- silicon-rich hydrogenated amorphous silicon nitride (SiN:H) with 13% H (modelled as Si52N56H16), one Ar atom, at one cell's bottleneck, in a ring of 6 Si and 4 N atoms, centred 1.83 Å from the nearest atom of the undisturbed glass, closest contact Ar to N 2.42 Å, at the transition state: r2SCAN+rVV10 (remark: the glass is a bond-switching model) Bader topological charge of Ar -0.11 e, largest single-atom displacement of the glass network 0.62 Å, strain energy E_strain of the host glass 1.42 eV
- Hf2Si2O5N2 (amorphous), one Ar atom, at one cell's lowest site, centred 3.1 Å from the nearest atom of the undisturbed glass, closest contact Ar to O 3.12 Å, at rest: r2SCAN+rVV10 (remark: a learned potential made the glass) Bader topological charge of Ar -0.02 e, largest single-atom displacement of the glass network 0.06 Å, strain energy E_strain of the host glass 0.01 eV
- SnO2 (amorphous), one Ar atom, at one cell's lowest site, centred 1.42 Å from the nearest atom of the undisturbed glass, closest contact Ar to O 2.47 Å, at rest: r2SCAN+rVV10 (remark: a learned potential made the glass; bonds of the glass change) Bader topological charge of Ar -0.01 e, largest single-atom displacement of the glass network 1.09 Å, strain energy E_strain of the host glass 0.63 eV, residual network strain energy once the penetrant is removed 0.04 eV
- orthorhombic Ni2Si (nickel silicide) (space group Pnma, orthorhombic), bound Ar–vacancy pair, with the vacancy on the Si site,, Ar next to 10 Ni and 2 Si: r²SCAN QTAIM atomic charge q(Ar) -0.18 e, QTAIM atomic basin volume of Ar 13.5 Å3